compound & space group & method & result \\
\hline
AgZn3 & P-6m2 & r2SCAN & electrons per atom (filled shells, Ag 4d) 9.9; band centre from the Fermi level (filled shells, Ag 4d) -5.28 eV; electrons per atom (filled shells, Zn 3d) 10; band centre from the Fermi level (filled shells, Zn 3d) -7.83 eV \\
monoclinic La2Y3Si4 & #14 & r2SCAN & electrons per atom (filled shells, La 5d) 2.2; band centre from the Fermi level (filled shells, La 5d) -2.00 eV; electrons per atom (filled shells, La 4f) 0.1; band centre from the Fermi level (filled shells, La 4f) -1.55 eV; electrons per atom (filled shells, Y 4d) 2.0; band centre from the Fermi level (filled shells, Y 4d) -2.06 eV \\
MoO2 & Pnma & r2SCAN+U & electrons per atom (filled shells, Mo 4d) 3.7; band centre from the Fermi level (filled shells, Mo 4d) -4.21 eV; electrons per atom (filled shells, O 2p) 4.9; band centre from the Fermi level (filled shells, O 2p) -4.74 eV \\
tetragonal Ca5RhAg4 & #123 & r2SCAN & electrons per atom (filled shells, Rh 4d) 9.0; band centre from the Fermi level (filled shells, Rh 4d) -1.70 eV; electrons per atom (filled shells, Ag 4d) 9.9; band centre from the Fermi level (filled shells, Ag 4d) -5.09 eV \\